## SiO2 on Si(001) (model 2), Si atom (bonded to 1 O at 1.61 Å, 1 H at 1.67 Å and 2 Si at 2.36 to 2.46 Å; bonded to the added H; 0.1 Å into the Si from the interface) at interstitial H (charge +1; 0.2 Å into the Si from the interface) in a stack
PBEsol ΔSCF on HSE06 geometries results
remark: atoms' shifts narrowly missed their lab check; one small model of the interface; includes a wider rearrangement of the stack; atoms move off their sites; the frozen core made Si's shifts 12% too large in test molecules
change in the same atom's Si 2p binding energy on introducing the defect: 0.95 eV
initial-state contribution to the Si 2p core-level shift relative to the same atom without the defect: 0.95 eV
final-state contribution to the Si 2p core-level shift relative to the same atom without the defect: 0.00 eV

## diamond cubic Si, nearest-neighbor $\mathrm{C_{Si}}$–$\mathrm{H_{i}}$ pair, charge -1, atom: Si with 1 C at 1.96 Å and 3 Si at 2.34 to 2.41 Å, 2.0 Å from the defect
PBEsol ΔSCF on r²SCAN geometries results
remark: such values missed their lab check; one k-point can split like atoms by about 0.3 eV; the frozen core may make Si's shifts 10 to 20% too large
Si 2p XPS chemical shift relative to the defect-free host: 0.19 eV

## nitrided SiO$_2$ layer on the basal faces of 4H-SiC, Si atom (bonded to 2 O at 1.61 to 1.82 Å and 2 N at 1.71 to 1.73 Å; 2.4 Å from the defect's centre; 1.6 Å into the amorphous SiO2 from the interface at the Si face (0001) of 4H-SiC) at an O vacancy (charge +2; 3.0 Å into the amorphous SiO2 from the interface at the Si face (0001) of 4H-SiC) in a stack
PBEsol ΔSCF on HSE06 geometries results
remark: atoms' shifts narrowly missed their lab check; one small model of the interface; the frozen core made Si's shifts 12% too large in test molecules; includes this model's interface dipole
Si 2p core-level shift relative to the mean binding energy inside defect-free 4H-SiC: 3.46 eV
initial-state term of the Si 2p XPS chemical shift, measured from the mean peak position within the 4H-SiC of the defect-free model: 2.74 eV
screening term in ΔE$_B$(Si 2p), with the mean line inside the defect-free 4H-SiC taken as zero: 0.72 eV